At the r2SCAN+rVV10 level, an unsupported 8-cation-layer ZrO₂ (1̄11) slab cleaved from the monoclinic P21/c phase (O → 2 F substitution, 4 per 44 Å² on each side) (remark: not checked against measurements) shows an avg. bond length (cation layer no. 1 from the surface, top/bottom avg.) of 2.115 angstrom, an avg. bond length (cation layer no. 2 from the surface, top/bottom avg.) of 2.142 angstrom, an avg. bond length (cation layer no. 3 from the surface, top/bottom avg.) of 2.141 angstrom and an avg. bond length (cation layer no. 4 from the surface, top/bottom avg.) of 2.143 angstrom.
At the r2SCAN+rVV10 level, an unsupported 6-cation-layer HfO₂ (010) slab cleaved from the monoclinic P21/c phase (1 added O (peroxo) per side per 26 Å² cell) (remark: not checked against measurements) shows an avg. bond length (cation layer no. 1 from the surface, top/bottom avg.) of 2.130 angstrom, an avg. bond length (cation layer no. 2 from the surface, top/bottom avg.) of 2.132 angstrom and an avg. bond length (cation layer no. 3 from the surface, top/bottom avg.) of 2.118 angstrom.